Simulation summary

bare TiN(100) versus amorphous Si3N4 with 4.3 NH2 and 4.3 NH per nm², initial uptake of bis(ethylcyclopentadienyl)ruthenium after the inhibitor aniline (100 Pa; a full layer wherever it stays), precursor at 10 Pa by transition-state theory on rev-vdW-DF2//r2SCAN+rVV10 (no better than guessing on published processes) (remark: this method missed its lab check on sticking probabilities; first steps on ideal surfaces, not a film's selectivity; one patch of a glass that a learned potential made; the slab has a lower form; this approach missed its lab check on selectivity; uptake on Si3N4 is rough; uptake on TiN(100) may be too low) => decades of uptake selectivity, TiN(100) over Si3N4, at 150 °C -10.5, decades of uptake selectivity, TiN(100) over Si3N4, at 250 °C -8.4, decades of uptake selectivity, TiN(100) over Si3N4, at 350 °C -7.0